Computed values

Compound & Symmetry & System & Method & Remark & Result \\
\hline
an O vacancy in amorphous InGaZnO4 of low density (5.53 g/cm³) & - & 168-atom sample no. 3 & HSE06 + transition-state theory with r2SCAN prefactors & a learned potential made the glass; not checked against measurements; corrected for the glass's own relaxation & log D (base 10, D in cm²/s) at 100 °C with E$_F$ pinned at the CBM and trapping in the 0 charge state -18.6; log D (base 10, D in cm²/s) at 200 °C with E$_F$ pinned at the CBM and trapping in the 0 charge state -15.1; log D (base 10, D in cm²/s) at 300 °C with E$_F$ pinned at the CBM and trapping in the 0 charge state -12.8; log D (base 10, D in cm²/s) at 400 °C with E$_F$ pinned at the CBM and trapping in the 0 charge state -11.2 \\
amorphous SiO$_2$ surface with 4.1 OH groups per nm² & - & band of the antisymmetric Si-O stretch of O bonded to two Si (one mode per cell) at the reacting site after the step O-H* + SiH2I2 → O-SiH2I* + HI, 1.5 nm² cell & r2SCAN+rVV10 & such values missed their lab check in r2SCAN+rVV10; one small patch, and a learned potential made the glass; the product may have lower forms & wave number (harmonic) 1141 1/cm; harmonic freq. (deuterated, H → D) 1136 1/cm \\
Zr-doped wurtzite Al$_{0.75}$Sc$_{0.25}$N with Zr on 6.25% of cation sites and charge-compensating vacancies on 2.08% of cation sites & - & (0001) film at -1% biaxial strain, one quasi-random Al32Sc12Zr3N48 cell, single domain & r2SCAN+rVV10 & this method missed its lab check & effective thin-film piezoelectric coefficient d$_{33}$,f (substrate-clamped, along the surface normal) 10.78 pm/V \\
2-atom Pt cluster on bare β-Si$_3$N$_4$(0001) & - & lowest form found, unreacted with the surface & rev-vdW-DF2 & the same calculation in r2SCAN+rVV10 missed its lab check; a cluster changed between flat and heaped in this method; the surface is metastable, as it has a lower form & energy gain per atom on clustering of isolated adatoms (positive if clustering is favorable) 0.18 eV; energy to remove one atom from the cluster as an isolated adatom 0.37 eV; energy per atom relative to the bulk metal 0.19 eV \\
reaction Ti(CH3)2Cp2(g) + 3 Al(CH3)3(g) → Al3Ti(s) + 21/5 CpH(g) + 89/10 H2(g) & - & - & ωB97M(2) with measured sublimation enthalpies and rev-vdW-DF2's formation energy of the solid & the same calculation in ωB97M-V missed its lab check & ΔH_298K for the reaction 5.97 eV \\
otherwise hydrogen-terminated Si(001)-2×1 surface & - & reaction CH2CH(CH3)2* → H* + CH2C(CH3)2(g) (β-hydride elimination; the group's β H atom goes to the Si atom that bore the alkyl) at the two atoms of one dimer (Si-CH2CH(CH3)2 and Si-H), 2.36 nm² cell & rev-vdW-DF2//r2SCAN+rVV10 & not checked against measurements & activation energy 2.74 eV; E$_a$,rev (from adsorbed products) 1.54 eV \\
4H-carborundum & P6$_3$mc & Cl-H pair (Cl$_{C}$–H$_{i}$), in its lowest form at each charge & DD-r2SCAN & not checked against measurements & relaxation volume (charge state +1, electron reservoir at the VBM) 14.3 Å³; ΔV$_{rel}$ (q = +1, E$_F$ = E$_C$) 14.8 Å³; sensitivity of the defect formation energy to biaxial tensile strain in the (001) plane, charge state +1, electron chemical potential at the VBM -411 meV/%; lowest slope of formation energy vs. tensile strain among defect orientations, uniaxial stress along [100], charge +1, Fermi level at the valence band maximum -167 meV/%; max ∂E$_{form}$/∂ε for [100] uniaxial stress, tension positive, maximum taken over orientations, charge state q = +1, ε$_F$ = VBM -157 meV/% \\
Ge (germanium) & - & C interstitial, at the measured lattice, charge +1, C2v symmetry & DFT-r2SCAN & - & shortest C–Ge bond length at the defect (64-site supercell, single k-point) 1.855 Å; total spin magnetic moment 1 μB \\
hydrogen interstitial (H_i) in amorphous Ga-Zn oxide with Ga:Zn = 2:1 & - & 168-atom sample no. 1, Fermi level at the conduction band minimum, against ½H2 & HSE06 (relaxed in HSE06) & a learned potential made the glass; the activation energy is too high, to judge by measurements & E$_f$ + E$_m$ (lowest formation energy, long-range migration barrier), q = +1 1.18 eV \\
gaseous P(SiH3)3 & - & name: tris(silyl)phosphine & ωB97M-V//ωB97X-D3(BJ) & - & P 3p contribution to the orbital from which the electron is removed in vertical ionisation 67 %; H 1s contribution to the orbital from which the electron is removed in vertical ionisation 16 %; P 3s contribution to the orbital from which the electron is removed in vertical ionisation 9 %; Si 3p contribution to the orbital from which the electron is removed in vertical ionisation 6 %; r$_{rms}$ (ionized orbital, vertical ionization) 1.9 Å \\
a-InGaO (In:Ga = 3:1) & - & O atom (bonded to 4 In; to 3 In without the defect; 3.73 Å from the defect) at an O vacancy holding one H (charge -1; as H on metal; the missing O was bonded to 2 In and 1 Ga; nearest metals In at 2.0 Å, In at 2.0 Å, In at 3.4 Å, In at 3.4 Å and In at 3.5 Å) & DFT-r2SCAN & not checked against measurements; a learned potential made the glass; metals trap two of the electrons, and in HSE06 such forms are almost never as stable as charge +1; without the cell's charged background, about 0.2 eV higher per unit of positive charge; with the core hole its sign may differ & initial-state O 1s core-level shift (CLS) from the mean O binding energy in the defect-free film -0.28 eV; O 1s binding energy shift in the initial-state approximation, relative to the same atom without the defect 0.21 eV \\
Ti-doped wurtzite Al$_{0.75}$Sc$_{0.25}$N with Ti on 18.8% of cation sites and charge-compensating vacancies on 6.25% of cation sites & - & stress-free, one quasi-random Al24Sc12Ti9N48 cell & DFT-r2SCAN & - & piezoelectrically stiffened longitudinal sound velocity along the c axis 7.49 km/s \\
Ir(111)-(2×2)-O (θ = 1/4, fcc sites) & - & surface Ir atom (bonded to H and 9 Ir; 1.2 Å below the adsorbate-free surface's top heavy atom) beside intact adsorbed SiMe3(NHSiMe3), coverage 0.98 per nm² & PBEsol ΔSCF on r2SCAN+rVV10 geometries & its lab check passed, but had no case like this & Ir 4f7/2 binding energy (referenced to the Fermi level, calibrated to one measured line) 60.31 eV; Ir 4f7/2 binding energy shift relative to the substrate peak -0.49 eV \\
orthorhombic ScSi (scandium monosilicide) & Cmcm & 0.2 at.% excess Si & r2SCAN + dilute-defect thermodynamics & this method missed its lab check on diffusion in compounds & total effective barrier to diffusion via V_Sc in the a direction at 300 °C, formation and migration included 2.87 eV; total effective activation energy Q$_a$ for diffusion parallel to the a axis by the Sc antisite/vacancy defect pair at 300 °C, sum of formation and migration terms 12.80 eV; effective activation energy for Sc interstitial-mediated diffusion along the a axis at 300 °C (formation + migration) 8.08 eV; effective activation energy for Si interstitial-mediated diffusion along the a axis at 300 °C (formation + migration) 3.33 eV \\
H:Si$_{0.5}$Ge$_{0.5}$(100)-2×1 with both atoms of every dimer singly H-terminated & - & band of the bend of GeH bonded to two Ge and Si (mixed with the bend of GeH bonded to Ge and two Si; 2 modes per cell), 1.2 nm² cell & rev-vdW-DF2 & not checked against measurements; one random arrangement of the alloy & out-of-plane IR intensity per cell 0.4 km/mol \\
gaseous WCl2Br & - & name: bromodichlorotungsten & binary-encounter-Bethe (BEB) theory on Hartree-Fock orbitals with an ωB97M-V threshold & not checked against measurements; Hartree-Fock's electronic state may differ from DFT's & σ$_{ion}$ (total, electron impact, 10 eV) 0.143 Å²; σ$_{ion}$ (total, electron impact, 12 eV) 0.429 Å²; σ$_{ion}$ (total, electron impact, 15 eV) 2.01 Å²; σ$_{ion}$ (total, electron impact, 20 eV) 5.74 Å²; σ$_{ion}$ (total, electron impact, 30 eV) 10.3 Å²; σ$_{ion}$ (total, electron impact, 50 eV) 13.7 Å² \\
a-InGaO (In:Ga = 1:1) & - & O atom (bonded to 2 In and 1 Ga; 3.35 Å from the defect) at interstitial H (charge -1; as a hydroxyl; nearest metals Ga at 2.4 Å, Ga at 2.4 Å, Ga at 2.6 Å, In at 2.9 Å and In at 3.1 Å) & HSE06 on r2SCAN geometries & such values missed their lab check; a learned potential made the glass; it may ionize in a larger cell; metals trap two of the electrons, and in HSE06 such forms are almost never as stable as charge +1; includes a lasting rearrangement of the glass & oxygen-17 quadrupolar coupling C_Q 5.43 MHz \\
amorphous In-Ga-Zn-O (In:Ga:Zn = 2:1:2) & - & O atom (bonded to 2 In, 1 Ga and 1 Zn; 3.21 Å from the defect) at interstitial H (charge -1; as H on metal; nearest metals In at 1.9 Å, In at 2.0 Å, Zn at 3.1 Å, Zn at 3.3 Å and Zn at 3.5 Å) & HSE06 on r2SCAN geometries & such values missed their lab check; a learned potential made the glass; usually not the lowest form at this charge; includes a lasting rearrangement of the glass & oxygen-17 quadrupolar coupling C_Q -1.87 MHz \\
the gas-phase dissociative ionization e⁻ + GaBr3(NCMe) → GaBr3⁺ + MeCN + 2 e⁻ & - & NCMe: acetonitrile & PBE0-D3(BJ)//ωB97X-D3(BJ) & not checked against measurements & reaction threshold energy from thermochemistry at 0 K 11.04 eV \\
dipolar dissociation (DD) channel e⁻ + CF$_2$BrI → I⁻ + [CF$_2$Br]⁺ + e⁻ (gas phase) & - & - & PBE0-D3(BJ)//ωB97X-D3(BJ) & not checked against measurements & reaction threshold energy from thermochemistry at 0 K 7.43 eV \\
one nitrogen atom on free-standing single-layer hexagonal BN containing a single boron vacancy & - & at the transition state for passing through & r2SCAN+rVV10 & changing places with one of the sheet's atoms may be far easier & theoretical gap between the highest occupied and lowest unoccupied states at Γ for a sheet supercell of 71 atoms 2.58 eV \\
amorphous In-Ga-Zn oxide (In:Ga:Zn = 1:2:1) & - & O atom (bonded to 1 Ga and 2 Zn; 3.62 Å from the defect) at an O vacancy (charge +2; the missing O was bonded to 1 In, 2 Ga and 1 Zn; nearest metals Ga at 2.4 Å, Zn at 2.5 Å, In at 2.5 Å, Ga at 2.8 Å and Ga at 3.6 Å) & HSE06 on r2SCAN geometries & such values missed their lab check; a learned potential made the glass & oxygen-17 quadrupolar coupling C_Q 5.91 MHz \\
the gas-phase protolysis MoH2Cp2 + HCl → MoH2CpCl + CpH & - & - & ωB97M-V//ωB97X-D3(BJ) & - & Eckart tunneling correction factor for the highest transition state at 100 °C 1; Eckart tunneling correction factor for the highest transition state at 200 °C 1; Eckart tunneling correction factor for the highest transition state at 300 °C 1; Eckart tunneling correction factor for the highest transition state at 400 °C 1 \\
monoclinic Hf$_{0.5}$Zr$_{0.5}$O$_2$ (P21/c) alloyed with Ti at 6.25% of the metal sites & - & clamped to the polar phase's (111) plane at +2% biaxial strain, in its own lowest orientation, one quasi-random Hf15Zr15Ti2O64 cell & DFT-r2SCAN & not checked against measurements & theoretical band-gap energy (counting any defect levels) 3.6 eV \\
an O vacancy near the interface of HfO2/SiO2 on Si(001) & - & 1.1 Å into the amorphous HfO2 from interface 2, the first interface of SiO2 with HfO2, total charge +1, reaction: H in the O vacancy → the vacancy + H on a nearby anion & r2SCAN + transition-state theory with a kT/h prefactor & one path at one site in one model; the products have a lower arrangement; not checked against measurements & log10 of the backward rate constant in s⁻¹, including ZPE correction, at 125 °C 8.6; log10 of the backward rate constant in s⁻¹, including ZPE correction, at 400 °C 10.6 \\
surface decomposition of SiHI* to SiI* + H* on the Si termination of tetragonal-phase MoSi$_2$(112) & - & - & optB88-vdW//rev-vdW-DF2 & not checked against measurements; the surface itself rearranges & energy change of the surface reaction, each species adsorbed on its own -0.10 eV \\
gaseous PHEt & - & name: ethylhydridophosphorus & B2GP-PLYP-D3(BJ)//ωB97X-D3(BJ) & not checked against measurements & IP_vert 8.71 eV; adiabatic IP (cation undergoes rearrangement) 7.97 eV; E(neutral) − E(anion) with both at the neutral equilibrium geometry 0.76 eV; EA (adiabatic) 0.88 eV; first VDE of the corresponding monoanion 0.89 eV \\
fluorinated wurtzite ZnO(10-10) with 11.9 F/nm² & - & ligand transfer F* + Zn(CH3)2 → CH3* + ZnF(CH3), which hands CH3 to a top Zn atom (originally bonded to 4 F and 1 O), 1.34 nm² cell & r2SCAN+rVV10 & the surface is metastable, as it has a lower form & ZPE correction to the adsorption energy before reaction 0.02 eV \\
a free-standing (101) film of 2 cation layers cut from polar orthorhombic (Pmn21) HfO2 & - & indexed on a 3.4 × 5.1 × 3.8 Å cell, bare, faces named by its polarization as cut & one-shot HSE06 on r2SCAN+rVV10 orbitals and geometries & not checked against measurements; the film left that phase as it relaxed, and what it became depends on the search & slab energy in excess of the bulk crystal divided by the total area of both surfaces 1.173 J m⁻²; excess energy over the monoclinic bulk crystal (space group P21/c) 1092.7 meV per cation \\
clean anatase-TiO$_2$(101) slab & - & surface O atom (bonded to 2 Ti; level with the surface's top heavy atom; one of 6 alike) & r2SCAN+rVV10 & - & minimum O–Ti bond length 1.82 Å; longest O-Ti bond distance 1.84 Å \\
the reaction Mo(CH2CHCH2)Cp(CO)2* → Mo(cyclo[CCHCHCHCH])(CH2CHCH2)(CO)2* + H* on Mo(110) precovered with 1.1 (Cp) per nm² & - & 1.75 nm² cell & rev-vdW-DF2 & this method missed its lab check on clean surfaces' barriers; it may split as it lands & forward activation barrier from the adsorbed reactant 0.83 eV \\
hydroxylated α-Al$_2$O$_3$(0001) surface (15.3 bridging OH nm⁻²) & - & reaction O-SiMe3* + NH3 → O-H* + SiMe3(NH2) (inhibitor's displacement; following O-H* + SiMe3(NMe2) → O-SiMe3* + HNMe2; the grafted Si is bonded to one O of the surface), 1.37 nm² cell & transition-state theory on HSE06-D3(BJ)//r2SCAN+rVV10 & not checked against measurements & log10 of the rate constant in s⁻¹ from the adsorbed state at 300 °C -8.4; log10 of the rate constant in s⁻¹ from the adsorbed state at 400 °C -5.5 \\